DFT results

[GGA-PBEsol] Li2AgBr2Cl in P-3m1, #164: degree of compensation of positive thermal expansion by NTE modes at room temperature, calculated with PBEsol = 1 %, adiabatic temperature rise per unit pressure at room temperature (PBEsol) = 19.8 K/GPa
[HSE06+D3] Y2CH2 in P-3m1, #164: net spin moment = 0.00 μB per atom